r²SCAN+D4 predicts that Ga$_{2}$PSCl [P3m1] has a mean electron mass of 0.26 m_e.